Q: What does PBE0-D3(BJ) give for gaseous MnI?
A: The energy of the broken-symmetry quintet relative to the septet is 63.0 kJ/mol.